DFT results

HSE06 run on orthorhombic Sr₄PSe₂ in Cmcm, #63 finished: calculated bandgap energy = 0.62 eV
r²SCAN with spin–orbit coupling run on tetragonal SrFeSn₃ in I4mm, #107 finished: orbital magnetic moment of iron with spins along c = 0.093 μ_B, iron orbital moment m_orb for S ∥ a = 0.095 μ_B
r²SCAN run on orthorhombic La₂Ir₂Cu in Immm, #71 finished: η_Q(La) = 0.01, main component V_zz of the EFG tensor at Ir = 38.8 ×10²¹ V/m², η_Q(Ir) = 0.64
r²SCAN+U run on hexagonal EuH₂ in P6₃/mmc, #194 finished: magnetic Curie temperature = 64 K, mean-field ordering temperature = 87 K, Curie–Weiss temperature = 87 K, spin wave (SW) bandwidth W_SW = 13 meV [measured: EuH2 (Pnma): Curie temperature 17.8 K, Curie-Weiss temperature 25 K (polycrystal, inverse susceptibility)]
r²SCAN with spin–orbit coupling run on Hf2MnCu in P4/mmm finished: magneto-crystalline anisotropy energy density K_MCA = 11.9 MJ/m³, magnetocrystalline anisotropy energy = 5.2 meV per magnetic atom, magnetocrystalline anisotropy field μ₀H_A = 90 T, κ (magnetic hardness) = 11.56, theoretical limit of the magnetic energy product (BH)_max = 22 kJ/m³
r²SCAN+rVV10 shifted to the HSE06 gap run on monoclinic C₂₁H₁₂OS₂ in P2/c, #13 finished: α_direct at λ = 589 nm = 7.2 per μm
r²SCAN run on hexagonal Ta₂Ni₃Al in P6₃/mmc, #194 finished: magnetic Curie temperature = 228 K, spin-wave stiffness = 534 meV Å², exchange stiffness = 6.4 pJ/m
r²SCAN run on tetragonal Th₂Hg in I4/mcm, #140 finished: main component V_zz of the EFG tensor at Hg = 20.4 ×10²¹ V/m², η_Q(Hg) = 0.00
r²SCAN with HSE06 band edges run on akimotoite (MgSiO₃) in R-3, #148, Al at the Si position (Al_Si), at the allowed chemical potentials that minimize its formation energy (remark: further charges may be stable) finished: defect formation energy E^f for a mid-gap Fermi level = -0.86 eV
r²SCAN+rVV10 run on rhombohedral YTa₆Cl₁₈ in R-3, #148 finished: electron density-of-states effective mass = 12 m_0, effective conduction band density of states (300 K) = 1e+21 per cm³, m*_DOS,h = 9.6 m_0, effective density of states in the valence band at 300 K = 7.5e+20 per cm³
r²SCAN run on Sc2VO4(AsO4) in I-4m2 finished: rms thermal displacement of Sc atoms parallel to c at 298 K = 0.069 Å, 298 K rms displacement ⟨u_⊥c²⟩^(1/2) of scandium atoms = 0.070 Å, rms thermal displacement of V atoms parallel to c at 298 K = 0.053 Å, 298 K rms displacement ⟨u_⊥c²⟩^(1/2) of vanadium atoms = 0.064 Å, rms thermal displacement of As atoms parallel to c at 298 K = 0.054 Å, 298 K rms displacement ⟨u_⊥c²⟩^(1/2) of arsenic atoms = 0.066 Å
r²SCAN run on tetragonal FeNiIr₄Ga₂ in P4/mmm, #123, Ir-193 Mossbauer data finished: ΔE_Q(Ir) = 0.07 mm/s, main component V_zz of the EFG tensor at Ir = 0.40 ×10²¹ V/m², η_Q(Ir) = 0.98
r²SCAN run on LaIr2Al10 in Cmcm finished: magnitude of e²qQ/h at the Ir site = 102 MHz, highest ν_NQR(Ir) = 53.3 MHz
HSE06 with spin–orbit coupling run on tetragonal BeP₂ in P4₁2₁2, #92 finished: Seebeck coefficient S (undoped, DOS scattering, 900 K) = -250 μV/K
r²SCAN+rVV10 run on monoclinic Zn₃Te₂Se in Cc, #9 finished: root-mean-square displacement of Zn along one axis at 0 K = 0.049 Å, root-mean-square displacement of Te along one axis at 0 K = 0.039 Å, root-mean-square displacement of Se along one axis at 0 K = 0.042 Å
r²SCAN run on cubic Mg₂RhPd in Fm-3m, #225, neutral Pd vacancy (V_Pd), Pd-rich regime (remark: ends as Rh on Pd's site beside a vacancy of Rh) finished: change in net magnetic moment = 0.0 μ_B
r²SCAN+rVV10 with HSE06 band edges run on Se (10-10) on a trigonal GeO₂ (10-10) substrate finished: band offset VBM(Se) − VBM(GeO₂) = 4.31 eV, band offset CBM(Se) − CBM(GeO₂) = 0.45 eV
r²SCAN with spin–orbit coupling run on orthorhombic MnPd₅Zn₆ in Immm, #71 finished: Mn orbital magnetic moment (spin quantization axis along b) = 0.007 μ_B, manganese orbital moment m_orb for S ∥ a = 0.009 μ_B
r²SCAN run on Yb₃Si₅ in contact with InAlAs₂ (110) finished: interfacial energy γ = -0.27 J m⁻²
r²SCAN with HSE06 band edges run on tetragonal AcSF in P4/nmm, #129, Ac vacancy (V_Ac) (remark: further charges may be stable) finished: (+3/+1) level relative to the valence band maximum = 0.46 eV, (+3/+1) level's depth below the conduction band minimum = 2.46 eV
r²SCAN with spin–orbit coupling run on cubic ScCoRuAl in F-43m, #216 finished: magneto-crystalline anisotropy energy density K_MCA = 0.33 MJ/m³, magnetocrystalline anisotropy energy = 0.12 meV per magnetic atom
r²SCAN with HSE06 band edges run on LiNbO3-type ZnTiO3 in R3c, Cl on O's site, in the growth that favours it most (remark: further charges may be stable) finished: formation energy in the +1 charge state with the Fermi level at the valence band maximum = -1.13 eV
r²SCAN run on CaW2O6 in C2/m finished: mean-field ordering temperature = 196 K, Curie–Weiss temperature = 195 K
r²SCAN+rVV10 run on Cs2K2HgBi2 in R-3m finished: main component V_zz of the EFG tensor at Hg = -61.3 ×10²¹ V/m², η_Q(Hg) = 0.00, magnitude of e²qQ/h at the Hg site = 574 MHz, highest ν_NQR(Hg) = 287 MHz
r²SCAN+rVV10 run on orthorhombic SrZrO₃ (001)/Y₃Al₅O₁₂ (110) interface finished: work of interfacial separation = 2.07 J m⁻², interface dipole = 0.02 eV
r²SCAN run on tetragonal RaFeAsO in P4/nmm, #129 finished: plasma frequency = 1.72 eV, square root of the mean-square Fermi velocity = 1.93 ×10⁵ m/s, figure of merit ρ_0λ = 36.8 ×10⁻¹⁶ Ω m², smallest principal plasma frequency = 0.17 eV, maximum Drude plasma frequency = 2.10 eV, resistivity–mean free path product along the best axis = 24.7 ×10⁻¹⁶ Ω m²
r²SCAN run on tetragonal Y₂Pd₅Au in I4/mmm, #139, Au-197 Mossbauer data finished: ΔE_Q(Au) = -1.99 mm/s, main component V_zz of the EFG tensor at Au = -18.8 ×10²¹ V/m², η_Q(Au) = 0.00
r²SCAN+U run on monoclinic MgCo₃FeO₈ in C2/m, #12 finished: formation energy from the elements = -1.42 eV/atom
r²SCAN with HSE06 band edges run on tetragonal Ba₄Hf₃O₁₀ in I4/mmm, #139, La at the Ba position (La_Ba), Wyckoff position 4e (0, 0, 0.3), at the chemical potential limit most favorable to the defect (remark: further charges may be stable) finished: defect formation energy E^f for a mid-gap Fermi level = -0.91 eV
HSE06 run on rhombohedral K₆ZnF₁₂ in R-3, #148 finished: calculated bandgap energy = 1.09 eV
r²SCAN run on amorphous Ni51Ta49 (remark: a learned potential made the glass) finished: elastic modulus (E) = 129.401 GPa
r²SCAN with spin–orbit coupling run on hexagonal Y₂Co₃Ga in P6₃/mmc, #194 finished: yttrium orbital moment m_orb for S ∥ a = -0.013 μ_B